crystal; case; theory; remark; initial-state O 1s core-level binding energy shift relative to the O average in the defect-free film [eV]; initial-state oxygen 1s core-electron binding energy minus that of the same atom without the defect [eV]
amorphous form of InGaZnO4; "O atom (bonded to 1 In and 2 Ga; 2.75 Å from the defect) at an O vacancy holding one H (charge -1; as H on metal; the missing O was bonded to 1 In, 1 Ga and 1 Zn; nearest metals In at 1.6 Å, Ga at 1.7 Å, Zn at 2.5 Å, Zn at 2.7 Å and Ga at 3.7 Å)"; r²SCAN; "not checked against measurements; a learned potential made the glass; metals trap two of the electrons, and in HSE06 such forms are almost never as stable as charge +1; without the cell's charged background, about 0.2 eV higher per unit of positive charge; with the core hole its sign may differ"; -0.10; -0.13